DFT results

NaSrSb in P-62m, (11-20) surface | r2SCAN (remark: may be polar) | specific surface energy 0.7 J/m2
HgZn2Te3 in Cc, Cu interstitial (Cu_i) | r²SCAN+rVV10 | lattice volume expansion due to a single copper interstitial 18.8 Å3 | change in total magnetization of the cell upon insertion of one Cu atom 0.00 μ_B
Li15W4O20 in P-1 | r²SCAN+U | formation energy per atom -2.3 eV atom⁻¹
wurtzite MgTe in P63mc | r²SCAN+rVV10 | density ρ 3.77 g cm⁻³ | formation energy ΔEcp relative to the most competing phases -494 meV per atom | cohesive energy (E_coh) 3.18 eV atom⁻¹; vs lab value: density 3.86 g/cm³ (hexagonal); MgTe (phase not stated): cohesive energy 132 kcal/mol (four-coordinate structure)